Calculated properties

PBE0-D3(BJ)/SMD//B3LYP-D4 predicts that aq. H2SO5 oxidation of SiH2(GeH3)-GeH3 (Si-Ge bond, SiGe cluster model) (3 further explicit waters, etchant at 1 mol/L, its parts already together, one-step oxidation) (remark: this method missed its lab check; ωB97M-V's barriers for Ge and SiGe are far above those from measured etch rates) has an effective activation Gibbs energy at 25 °C (maximum rise above the lowest preceding minimum, reactants included) of 114.3 kJ/mol and a base-10 logarithm of the per-bond Eyring rate in s⁻¹ at 25 °C and a pre-associated etchant concentration of 1 mol L⁻¹ of -7.2.
r2SCAN-D4/SMD//B3LYP-D4 gives the OH⁻-induced splitting of the Si–N bond of the water-solvated silicon nitride cluster Si(NH2)F2-NHSiH3 (3 further explicit waters, etchant at 1 mol/L, associative path) (remark: this method missed its lab check; ωB97M-V's Si-N barriers are far below those from measured etch rates) an effective activation Gibbs energy at 25 °C (maximum rise above the lowest preceding minimum, reactants included) of 47.7 kJ/mol and a log10 of the per-bond transition state theory rate in s⁻¹ at 25 °C in 1 M etchant of 4.4.
DLPNO-CCSD(T)/CBS//B3LYP-D4 plus ωB97M-V/SMD solvation gives Ge-Si bond oxidation in an aqueous medium with HO2⁻ as the oxidant (SiGe represented by a GeH2(SiH3)-SiH3 cluster) (2 further explicit waters, etchant at 1 mol/L, multistep oxidation) (remark: this method missed its lab check; ωB97M-V's barriers for Ge and SiGe are far above those from measured etch rates) an effective activation Gibbs energy at 25 °C (maximum rise above the lowest preceding minimum, reactants included) of 39.7 kJ/mol and a log10 of the per-bond transition state theory rate in s⁻¹ at 25 °C in 1 M etchant of 5.8.
r2SCAN-D4/SMD//B3LYP-D4 gives the aqueous cleavage of the Ge-O bond of Ge(OH)3-OSiH3 (a cluster model of SiGe's oxide) by H2O2 (keeping its O-O bond) (3 further explicit waters, etchant at 1 mol/L, associative path) (remark: this method missed its lab check) an effective activation Gibbs energy at 25 °C (maximum rise above the lowest preceding minimum, reactants included) of 53.9 kJ/mol and a log10 of the per-bond transition state theory rate in s⁻¹ at 25 °C in 1 M etchant of 3.4.
ωB97M-V/SMD//B3LYP-D4 predicts that H2SO4-assisted hydrolysis of the Si–N bond in the silicon nitride cluster model Si(NH2)2(OH)-NHSiH3 in aqueous solution (3 further explicit waters, etchant at 1 mol/L, its parts already together, associative path) (remark: this method missed its lab check; probably overstates the barrier, as another protonated group would leave first; ωB97M-V's Si-N barriers are far below those from measured etch rates) has an effective activation Gibbs energy at 25 °C (maximum rise above the lowest preceding minimum, reactants included) of 42.1 kJ/mol and a base-10 logarithm of the per-bond Eyring rate in s⁻¹ at 25 °C and a pre-associated etchant concentration of 1 mol L⁻¹ of 5.4.
ωB97M-V/C-PCM//B3LYP-D4 gives the aqueous cleavage of the Si-N bond of Si(NH2)3-N(SiH3)2 (a cluster model of silicon nitride) by HO2⁻ (keeping its O-O bond) (3 further explicit waters, etchant at 1 mol/L, associative path) (remark: this method missed its lab check; ωB97M-V's Si-N barriers are far below those from measured etch rates) an effective activation Gibbs energy at 25 °C (maximum rise above the lowest preceding minimum, reactants included) of 75.6 kJ/mol and a log10 of the per-bond transition state theory rate in s⁻¹ at 25 °C in 1 M etchant of -0.5.
ωB97M-V/C-PCM//B3LYP-D4 gives Zn–O scission by H2PO4⁻(aq) in a cluster model of In, Ga, Zn or Sn oxide such as IGZO or ITO (Zn(OH)(H2O)2–OZn(OH)(H2O)2) (3 further explicit waters, etchant at 1 mol/L, a path on which the metal first binds the new group) (remark: this method missed its lab check; the metal has fewer neighbors than in many solids, so may react far more easily than its film; the metal may hold too few waters; ωB97M-V's barriers on metals are below measured ones; forms with a further bridge, which can be much lower, were left out) an effective activation Gibbs energy at 25 °C (maximum rise above the lowest preceding minimum, reactants included) of 38.5 kJ/mol and a log10 of the per-bond transition state theory rate in s⁻¹ at 25 °C in 1 M etchant of 6.0.
DLPNO-CCSD(T)/CBS//B3LYP-D4 plus ωB97M-V/SMD solvation predicts that Si-Si scission by F⁻(aq) (Si model cluster: SiH2(OH)-SiH(SiH3)2) (3 further explicit waters, etchant at 1 mol/L, associative path) (remark: this method missed its lab check) has an effective activation Gibbs energy at 25 °C (maximum rise above the lowest preceding minimum, reactants included) of 43.8 kJ/mol and a log10 of the per-bond transition state theory rate in s⁻¹ at 25 °C in 1 M etchant of 5.1.
PBE0-D3(BJ)/SMD//B3LYP-D4 gives Si-N bond scission by aqueous H3PO4 in Si(NH2)(OH)2-NH2 (a model cluster for Si3N4) (3 further explicit waters, etchant at 1 mol/L, an alternative to the lowest path found, associative path) (remark: this method missed its lab check; ωB97M-V's Si-N barriers are far below those from measured etch rates) an effective activation Gibbs energy at 25 °C (maximum rise above the lowest preceding minimum, reactants included) of 36.5 kJ/mol.
PBE0-D3(BJ)/SMD//B3LYP-D4 predicts that the cleavage of the Si–O bond by H3PO4 in water for the Si(OH)3-OSi(OH)3 cluster model of SiO2 (3 further explicit waters, etchant at 1 mol/L, an alternative to the lowest path found, associative path) (remark: this method missed its lab check) has an effective activation Gibbs energy at 25 °C (maximum rise above the lowest preceding minimum, reactants included) of 69.0 kJ/mol.
LC-ωPBE-D3(BJ)/SMD//B3LYP-D4 gives the Si–O cleavage reaction Si(OSiH3)2(CH3)–OSiH3 + F⁻ + NH4⁺ in water (cluster model of low-k OSG) (3 further explicit waters, etchant at 1 mol/L, its parts already together, associative path) (remark: this method missed its lab check) an effective activation Gibbs energy at 25 °C (maximum rise above the lowest preceding minimum, reactants included) of 81.8 kJ/mol and a base-10 logarithm of the per-bond Eyring rate in s⁻¹ at 25 °C and a pre-associated etchant concentration of 1 mol L⁻¹ of -1.5.
PBE0-D3(BJ)/SMD//B3LYP-D4 predicts that HF-assisted hydrolysis of the Si–N bond in the silicon nitride cluster model SiF3-N(SiH3)2 in aqueous solution (3 further explicit waters, etchant at 1 mol/L, associative path) (remark: this method missed its lab check; a structure keeps a stray imaginary mode; ωB97M-V's Si-N barriers are far below those from measured etch rates) has an effective activation Gibbs energy at 25 °C (maximum rise above the lowest preceding minimum, reactants included) of 66.6 kJ/mol and a log10 of the per-bond transition state theory rate in s⁻¹ at 25 °C in 1 M etchant of 1.1.
ωB97M-V/SMD//B3LYP-D4 predicts that the cleavage of the Ge–Si bond by aqueous F⁻ in the GeF3-SiH3 cluster model of SiGe (3 further explicit waters, etchant at 1 mol/L, an alternative to the lowest path found, associative path) (remark: this method missed its lab check; rough, as a constrained structure stands in for a saddle; ωB97M-V's barriers for Ge and SiGe are far above those from measured etch rates) has an effective activation Gibbs energy at 25 °C (maximum rise above the lowest preceding minimum, reactants included) of 165.1 kJ/mol.
PBE0-D3(BJ)/SMD//B3LYP-D4 gives the aqueous oxidation of the Ge-Si bond of Ge(GeH3)(SiH3)(OH)-SiH3 (a cluster model of SiGe) by H2O2 (3 further explicit waters, etchant at 1 mol/L, multistep oxidation) (remark: this method missed its lab check; ωB97M-V's barriers for Ge and SiGe are far above those from measured etch rates) an effective activation Gibbs energy at 25 °C (maximum rise above the lowest preceding minimum, reactants included) of 78.9 kJ/mol and a log10 of the per-bond transition state theory rate in s⁻¹ at 25 °C in 1 M etchant of -1.0.
ωB97M-V/C-PCM//B3LYP-D4 predicts that aqueous H2SO5 oxidation of the Si-C bond in a Si(OSiH3)3-CH3 cluster representing low-k SiCOH (3 further explicit waters, etchant at 1 mol/L, its parts already together, an alternative to the lowest path found, one-step oxidation) (remark: this method missed its lab check; probably too high, as this functional overestimates saddles with a long O-O bond) has an effective activation Gibbs energy at 25 °C (maximum rise above the lowest preceding minimum, reactants included) of 197.2 kJ/mol.
r2SCAN-D4/SMD//B3LYP-D4 predicts that the aqueous cleavage of the Si-N bond of Si(OH)3-N(CH3)2 (a cluster model of SiCN) by HF with H3O⁺ (3 further explicit waters, etchant at 1 mol/L, its parts already together, associative path) (remark: this method missed its lab check; ωB97M-V's Si-N barriers are far below those from measured etch rates) has an effective activation Gibbs energy at 25 °C (maximum rise above the lowest preceding minimum, reactants included) of 31.0 kJ/mol and a base-10 logarithm of the per-bond Eyring rate in s⁻¹ at 25 °C and a pre-associated etchant concentration of 1 mol L⁻¹ of 7.4.